DFT results

W₂V₃ in R3̄m by PET-OMAD-S (machine-learned potential) → formation enthalpy -0.1 eV/atom